## monoclinic K<sub>2</sub>Li<sub>3</sub>I<sub>5</sub> in C2/m, no. 12, Zn<sub>Li</sub> (4-fold site), 1 in 9
DFT (PBEsol) results
energy of substitution: 3.05 eV